r2SCAN run on Mn₂LiO₃ in Cmc2₁, #36 finished: largest atomic magnetic moment = 3.44 μ_B, magnetization = 0.00 T, energy of the lowest non-ferromagnetic order relative to the ferromagnetic state = -91.2 meV per magnetic atom
r²SCANh run on Mg4SiTe6 in Cc finished: theoretical smallest direct gap = 1.59 eV, theoretical energy gap including spin-orbit interaction = 1.51 eV, mass density = 4.16 g/cm3, energy relative to competing phases = 28 meV per atom